DFT results

Formula  Space group  Case  Theory  Remark  Result
charge-compensated Gd/Ti co-doped polar orthorhombic HfO2 (Pca2_1) with Gd on 12.5% and Ti on 6.25% of cation sites and vacancies on 3.12% of O sites  -  stress-free, one quasi-random Hf26Gd4Ti2O62 cell  r²SCAN  not checked against measurements; the polar phase is strongly distorted  a 5.229 angstrom; unit-cell edge b 5.092 angstrom; unit-cell parameter c 5.103 angstrom
the reaction CH3CH2C* → CH3CHC* + H* on Si-terminated tetragonal MoSi2(112)  -  -  RPBE//rev-vdW-DF2  -  activation energy (Ea) relative to the adsorbed reactant state 1.23 eV
Al(110) substrate with a pseudomorphic Re coating  -  1 monolayer  r2SCAN+rVV10  -  work function, φ 5.12 eV; closest film–substrate contact to Al, first film layer 2.45 angstrom; absolute value of the Hirshfeld-projected spin moment per atom, top layer 0.00 μB; d-band centre of the outermost atomic layer, referenced to the Fermi energy -0.56 eV
Si-Ge bond breaking by H2O in the water-solvated SiH(OH)2-GeH3 cluster model of SiGe  -  3 further explicit waters, in pure water, associative path  LC-ωPBE-D3(BJ)/SMD//B3LYP-D4  this method missed its lab check; in ωB97M-V/SMD it lies below a neighboring minimum, so is no barrier from that side  G_rel of the 1st TS (forming Si–O bond, 25 °C, zero at separated reactants) 55.3 kJ mol⁻¹; G(TS3, H transfer) − G(isolated reactants) at 25 °C 80.4 kJ mol⁻¹; free energy of the H-transfer transition state TS4 relative to the isolated reactants at 25 °C 56.4 kJ mol⁻¹
amorphous SiO2 surface at a coverage of 4.1 OH per nm²  -  C atom (in a molecule with no bond to the surface; bonded to 3 H and N; one of 10 alike) of intact adsorbed Ta(NMe2)5, coverage 0.69 per nm²  HSE06 ΔSCF on r2SCAN+rVV10 geometries  its lab check passed, but had no case like this; one small patch, and a learned potential made the glass; the surface is metastable, as it has a lower form; at best metastable, as a reacted form is lower  carbon 1s ionisation energy referred to the adsorbate-free surface's vacuum level after calibration against a single measured line 290.56 eV
the reaction AlH(CH3)* → Al(CH3)* + H* on Al-terminated RuAl(100)  -  -  rev-vdW-DF2  -  Al–H distance in the transition state, breaking bond 3.63 angstrom; magnitude of the imaginary frequency at the transition state in the rigid-slab approximation 55 cm-1; net QTAIM charge on the adsorbate in the transition state -1.20 e; zero-point energy contribution to the forward activation barrier -0.06 eV
t-ZrO2  -  Mo interstitial  r2SCAN with HSE06 band edges  a lower state may be missing; an unsure finite-size correction  ZPL of the conduction-band-to-defect transition (initial charge state +3) 3.06 eV; dFC (electron capture, initial charge state +3) 0.75 eV; mean energy of the phonons coupled to electron capture by a center of charge +3 61 meV; lower bound on the Huang–Rhys factor S for electron capture in charge state +3 12.2; classical activation energy for non-radiative electron capture by a centre of charge +3 1.77 eV; PL FWHM (300 K, electron capture, initial charge +3) 0.56 eV
amorphous InGaZnO_x (In/Ga/Zn molar ratio 2/2/1)  -  O atom (bonded to 2 In, 1 Ga and 1 Zn; 3.62 Å from the defect) at interstitial H (charge -1; as a hydroxyl; nearest metals Zn at 2.5 Å, Ga at 2.5 Å, In at 2.8 Å, Zn at 2.8 Å and In at 3.0 Å)  HSE06 on r2SCAN geometries  such values missed their lab check; a learned potential made the glass; metals trap two of the electrons, and in HSE06 such forms are almost never as stable as charge +1  ¹⁷O quadrupole coupling constant (C_Q) 5.99 MHz
lanthanum osmium silicide LaOs2Si2  I4/mmm  -  RPBE + Boltzmann transport  the same calculation in r2SCAN missed its lab check  electron mean free path in the a direction at 295 K, as the ρλ product over the electron-phonon resistivity 7.62 nm; EMFP at 295 K, ∥ c (ρλ product / phonon-limited resistivity) 8.13 nm; current-weighted electron mean free path along the a axis at 295 K 8.10 nm; current-weighted electron mean free path along the c axis at 295 K 8.58 nm
CaTiO3 perovskite  -  (001) film clamped to the lattice of SrRuO3, space group Pmn21, pseudocubic axes a ≤ b  GGA-PBEsol  not checked against measurements; the cell is polar, so this may be a frozen ferroelectric's response  ionic polarisation using formal charges 23.6 μC cm⁻²
surface reaction CH2OH_ads → CH2_ads + OH_ads over Ni(111)  -  -  r2SCAN+rVV10//rev-vdW-DF2  not checked against measurements  reaction energy at infinite separation of the adsorbed species -0.96 eV
bare Ru(0001)  -  tricarbonyl(1,3-cyclohexadiene)ruthenium adsorbed on a full inhibitor layer of trimethoxy(propyl)silane (bound by Si(nPr)(OMe)3 → SiC6H15O3* + ½ H2; 1.9 per nm²), 1.57 nm² cell, gas at 10 Pa  transition-state theory on r2SCAN+rVV10  not checked against measurements; it binds more strongly between the inhibitors; with estimated vibrations  log10 θ_mol,eq (fractional, non-reactive) at 250 °C -8.2
NiO(100) at zero adsorbate coverage  -  reaction Ni* + AlCl3(g) → [1 Al in Ni's place, with 1 Cl adsorbed]* + NiCl2(g) at a top Ni atom (originally bonded to 5 O), 1.38 nm² cell  rev-vdW-DF2//r2SCAN+rVV10  not checked against measurements  energy of reaction for the conversion -1.19 eV
amorphous TiO2  -  reaction Ti-O + H2O → Ti-OH + H-O of one molecule with one Ti-O bond, at one 1.92 Å bond picked for a low transition state, with the attacked Ti bonded to 5 O, and the leaving O to 3 Ti at angles of 105° and 114° to the bond, at the transition state  r2SCAN+rVV10  a learned potential made the glass; other bonds change too; the attacked bond doesn't fully break  partial-Hessian imaginary frequency (remaining host atoms fixed) 384 cm-1; internuclear distance r between the attacked titanium and the leaving oxygen 2.07 angstrom; d(Ti–O) between the attacked atom and the O from the molecule 2.37 angstrom; distance d(O–H) between the molecule's O and the H being transferred 1.36 angstrom; leaving O–transferred H separation 1.09 angstrom
HNEtMe adsorbed on bare Mo(110)  -  coverage 0.89 per nm², intact  r2SCAN+rVV10  this method missed its lab check  E_slab+ads − E_slab − E_ads,free -1.46 eV
amorphous HfO2 between TiN(001) electrodes with 5.2 more O per nm²  -  Ti atom (bonded to 2 O at 1.95 to 2.00 Å and 4 N at 1.98 to 2.42 Å; 0.6 Å outside the electrode's outer plane) in a stack  r²SCAN  one small model of the interface; the stack has a lower, rebuilt form  Bader atomic charge QB(Ti) in the electronic ground state 2.09 e
Si–Si bond-breaking reaction of HF2⁻ with SiH3-SiH3, a cluster model for silicon, in water  -  3 further explicit waters, etchant at 1 mol/L, associative path  ωB97M-V/SMD//B3LYP-D4  this method missed its lab check  electronic energy of the fourth transition state relative to the separated reactants (2 H transfers) 38.1 kJ/mol; ΔE_elec of the product complex vs. separated reactants -132.3 kJ mol⁻¹
SiH2 on the Si-terminated (10-12) surface of NbSi2  -  -  rev-vdW-DF2  -  minimum Si-Si bond length between adsorbate and surface 2.52 angstrom; d(Si_ads–Nb_surf), shortest 2.57 angstrom; d(H_ads–Nb_surf), shortest 1.92 angstrom; longest intra-adsorbate Si-H bond length 1.72 angstrom
InGaZnO4 with an amorphous structure  -  O atom (neighbours Ga at 1.81 Å (which has 4 O), Zn at 1.96 Å (4 O), Zn at 1.96 Å (4 O); 2.81 Å from the defect) at an O vacancy (charge 0; the missing O was bonded to 1 In, 1 Ga and 2 Zn; nearest metals In at 1.7 Å, Ga at 1.7 Å, Zn at 2.4 Å, Zn at 2.8 Å and In at 3.6 Å), 1 eV broadening, energy scale calibrated to ZnO's measured peak  r2SCAN with a full core hole  such values missed their lab check; a learned potential made the glass  O K-edge XANES onset energy at σ = 0.25 Mb 531.75 eV; O K-edge XAS centroid (528–548 eV) 538.81 eV; X-ray absorption peak energy Ep (O K edge, 1st of 5 peaks) 533.0 eV; position of the 2nd of 5 oxygen K-edge absorption peaks 535.5 eV; O K-edge photoabsorption peak location (no. 3 of 5) 538.9 eV; energy position of peak 4 of 5 in the O K-edge X-ray absorption near-edge structure 540.5 eV
magnesium oxide MgO  Fm-3m  N interstitial, charge -1, no free-carrier scattering, 1e20 defects/cm³  PBEsol (partly with r2SCAN force constants) + T-matrix and Boltzmann transport  the same calculation in r2SCAN missed its lab check on dopants that give free carriers; the defect's scattering is probably a little low; rough, as an atom is too loosely held to be harmonic  phonon thermal conductivity at 300 K with mean free paths limited to 20 nm by boundary scattering 15.6 W/mK; phonon thermal conductivity at 300 K with mean free paths limited to 100 nm by boundary scattering 23.3 W/mK; phonon thermal conductivity at 300 K with mean free paths limited to 1000 nm by boundary scattering 28.8 W/mK
amorphous InGaZnO_x (In/Ga/Zn molar ratio 1/4/1)  -  O atom (bonded to 1 In and 3 Ga; to 1 In and 2 Ga without the defect; 3.31 Å from the defect) at interstitial H (charge -1; as H on metal; nearest metals Ga at 1.6 Å, Ga at 2.9 Å, Ga at 3.1 Å, In at 3.2 Å and In at 3.2 Å)  r²SCAN  not checked against measurements; a learned potential made the glass; usually not the lowest form at this charge; includes a lasting rearrangement of the glass; without the cell's charged background, about 0.2 eV higher per unit of positive charge; with the core hole its sign may differ  initial-state O 1s binding energy relative to the average for oxygen in the defect-free film -0.43 eV; initial-state chemical shift of the O 1s XPS binding energy from the same atom's defect-free value 0.05 eV
a-Si3N4 surface bearing 4.3 NH2 groups and 4.3 NH groups per nm²  -  reaction N-H* + HBpin → N-B(pin)* + H2 (HBpin = pinacolborane), 1.16 nm² cell, gas at 10 Pa  transition-state theory on rev-vdW-DF2//r2SCAN+rVV10  not checked against measurements; its edge-sharing tetrahedra may be unusually reactive; one patch of a glass that a learned potential made; the slab has a lower form  lg(k_des/s⁻¹) for gaseous product desorption, T = 250 °C 12.5
gas-phase dissociation Ir(allyl)2⁺ → Ir(allyl) + allyl⁺  -  -  ωB97M-V//ωB97X-D3(BJ)  not checked against measurements  ΔE of dissociation at 0 K 4.99 eV
wurtzite GaN  P63mc  Si on N's site, net spin 1 μB at charge +2 and 2 μB at charge +1, in a metastable form at charge +1  HISS  it has rearranged away from the named sites; one charge is never the lowest (negative U); the same atoms are lower as another defect; such values missed their lab check  vertical photoluminescence energy for electron capture at charge +2 0.23 eV; vertical photoionization energy for electron emission from charge state +1 2.00 eV; vertical PL energy, valence band hole captured by the defect at q = +1 2.06 eV; vertical photoionisation energy for hole release from charge state +2 3.83 eV
Si-H bond breaking in Si(OH)2F-H (etch species: OH⁻, solvent: water)  -  3 further explicit waters, etchant at 1 mol/L, associative path  DLPNO-CCSD(T)/CBS//B3LYP-D4 plus ωB97M-V/SMD solvation  this method missed its lab check  Gibbs free energy of activation ΔG‡ at 25 °C for the greatest climb from the reactants or any previously reached minimum 52.6 kJ mol⁻¹; log10 of the pseudo-first-order Eyring rate constant per bond in s⁻¹ at 25 °C and 1 mol/L etchant 3.6
bare TiN(100)  -  reaction Hf(MeCp)2Me(OMe) → C14H19HfO* + H* (by C-H scission, with the H going to the surface's N; Hf(MeCp)2Me(OMe) = methoxo(methyl)bis(methylcyclopentadienyl)hafnium), 1.16 nm² cell  r2SCAN+rVV10  -  H–N separation at the saddle point for the bond that forms 1.24 angstrom; dTS(C–H) of the bond cleaved in the reaction 1.57 angstrom; lower limit of the transition-state imaginary frequency 1177 cm-1
O vacancy near the interface of m-HfO2(001) on a-SiO2  -  4.8 Å into the amorphous SiO2 from interface 1, at a site bonded to 2 Si, Fermi level at the VBM of monoclinic HfO2, against O2 molecules  HSE  one site in one model; not checked against measurements  formation energy of the defect with charge q = +2 2.53 eV; formation energy of the defect with charge q = +1 4.36 eV; formation energy of the defect with charge q = 0 5.51 eV
isolated neutral Co–Zn diatomic system  -  lowest electronic state found  scalar-relativistic r2SCAN  -  E_HOMO at R = 0.25 Å -5.74 eV; E_HOMO at R = 0.3 Å -4.24 eV; E_HOMO at R = 0.35 Å -4.92 eV; E_HOMO at R = 0.4 Å -5.98 eV; E_HOMO at R = 0.45 Å -6.26 eV; E_HOMO at R = 0.5 Å -6.37 eV
S substituting for Cu at the (101)[010] symmetric tilt grain boundary in θ-CuAl2  -  1.08 solute atoms per nm²  PBEsol + Landauer transport  the same calculation in r2SCAN missed its lab check on pure metals' clean boundaries; a lower structure of the clean boundary exists; may not be converged  RA_doped − RA_clean 0.107 fΩ m²; AR 0.744 fΩ m²; 1 − T̄ (T̄ = mean electron transmission probability) 43.0 %; specific Landauer conductance (per unit area) 0.5773 ×10¹⁵ S/m²
beta-Ga2O3  C2/m  Au hopping between interstitial positions, path: the lowest for long-range travel along one line, charge +1  r²SCAN  not checked against measurements  lowest principal component of the activation elastic dipole tensor, transition state minus the orientation average of the ground state (positive if the crystal expands) -3.0 eV; intermediate principal component of the activation elastic dipole, saddle point minus orientation-averaged ground state (positive if it expands the crystal) -0.3 eV; largest principal value of the saddle-point elastic dipole tensor relative to the orientationally averaged ground-state dipole tensor (positive for lattice expansion) 3.7 eV
lanthanum silicide LaSi2  I4_1/amd  Si interstitial  RPBE + defect scattering theory  not checked against measurements  Δρ0,avg/c in the dilute limit 21.2 μΩ cm per at.%
diamond cubic Si  -  Hf interstitial, net spin 3 μB at charge +1 and 2 μB at charge 0  HSE  the spin is unsure  mass-weighted structural difference ΔQ = (Σ mi ΔR_i²)^½ between charge states +1 and 0 0.80 amu^½ Å; ΔR_max between charge states +1 and 0 0.04 angstrom